compound, space group, system, functional, remark, result
the aqueous cleavage of the Si-O bond of Si(C2H5)(CH3)2-OSiH3 (a cluster model of a silylated oxide or low-k film) by HF with H3O⁺, -, "3 further explicit waters, etchant at 1 mol/L, its parts already together, direct path with no adduct", PBE0-D3(BJ)/SMD//B3LYP-D4, this method missed its lab check; the change with temperature is unreliable, "log10 of the Eyring rate per bond in s⁻¹ (80 °C, 1 mol/L of preassociated etchant) -1.5"
diamond cubic silicon, -, "Ga substitutional adjacent to a Sn substitutional, ground-state configuration in each charge state", HSE06, a charge isn't stable at this strain, transition level above the valence band top at a hydrostatic volume change of -1.5% (+1/0) -0.099 eV; transition level above the valence band top at a hydrostatic volume change of +1.5% (+1/0) -0.091 eV; transition level above the valence band top at -2% biaxial strain in the (001) plane in the most favourable orientation (+1/0) -0.121 eV; transition level above the valence band top at +2% biaxial strain in the (001) plane in the most favourable orientation (+1/0) -0.201 eV; transition level above the valence band top at -1% strain under uniaxial stress along [110] in the most favourable orientation (+1/0) -0.125 eV; transition level above the valence band top at +1% strain under uniaxial stress along [110] in the most favourable orientation (+1/0) -0.109 eV
cubic yttrium(III) oxide, No. 206, "Bi-on-Y substitution, on Y bonded to 6 O at 2.28 Å on average, magnetization 0 μB per cell at charge 0 and 1 μB per cell at charge -1", r2SCAN, "one charge is never the lowest (negative U); the host also self-traps holes; such barriers missed their lab check, and real ones can be far lower", classical capture barrier from the configuration-coordinate curves (hole capture at charge -1) 1.82 eV; Marcus capture barrier (hole capture at charge -1) 1.78 eV
antiferrodistortive strontium titanium oxide, -, "Ir-on-Ti substitution, charge 0, spin 1/2, about C1 symmetry, nucleus: O with 2 Ti at 1.88 to 2.03 Å and 2 Sr at 2.67 to 2.69 Å, 4.44 Å from the atom with the most spin", DD-PBE0 on HSE06 geometries, some of the distortion may be the host's own, isotropic ¹⁷O hyperfine coupling a -0.82 MHz; axial ¹⁷O hyperfine coupling b (A∥ = a + 2b) -1.34 MHz; quadrupole coupling eQVzz/h of ¹⁷O -0.87 MHz; net spin on the atom (in its Voronoi cell) 0.008 electrons